Q: What does r2SCAN+rVV10 give for UP2S6 (space group P4_2/m)?
A: The electron effective mass is 4.10 m_e.

Q: What does DFT-r2SCAN give for Mg2SiS4 (space group I-42m)?
A: The electron effective mass is 0.85 m_e.

Task: estimate the DFT-r2SCAN result for BiSF (space group P6_3mc).
Answer: electron effective mass 0.57 m_e

Q: What does DFT-r2SCAN give for AgNa5Ge2S7 (space group C2/c)?
A: The electron effective mass is 0.41 m_e.

Q: What does DFT-r2SCAN give for Sn2FeTe2F2 (space group P-4m2)?
A: The electron effective mass is 0.72 m_e.

Q: What does DFT-r2SCAN give for AuCuSe2S2 (space group P2_1/m)?
A: The electron effective mass is 0.33 m_e.

Task: estimate the r2SCAN+rVV10 result for GeS (space group P4/m).
Answer: electron effective mass 0.70 m_e

Q: What does r2SCAN+rVV10 give for C5H6N2OSe (space group P21/c)?
A: The electron effective mass is 3.60 m_e.

Task: estimate the r2SCAN+U result for Na4FeO3 (space group Cc).
Answer: electron effective mass 0.65 m_e

Task: estimate the r2SCAN+rVV10 result for CmH2At (space group R-3m).
Answer: electron effective mass 2.90 m_e

Task: estimate the DFT-r2SCAN result for KSrIrH6 (space group F-43m).
Answer: electron effective mass 0.62 m_e

Q: What does r2SCAN+U give for FrMnHP3O10 (space group C2)?
A: The electron effective mass is 0.87 m_e.

Q: What does r2SCAN+rVV10 give for NpYCs2Se4 (space group P2/m)?
A: The electron effective mass is 0.51 m_e.

Task: estimate the r2SCAN+rVV10 result for LaSr2KTe4 (space group P2/m).
Answer: electron effective mass 0.48 m_e

Task: estimate the r2SCAN+rVV10 result for PrFrSe4 (space group P4/nbm).
Answer: electron effective mass 0.48 m_e

Q: What does DFT-r2SCAN give for Y2As4O9 (space group P-1)?
A: The electron effective mass is 2.00 m_e.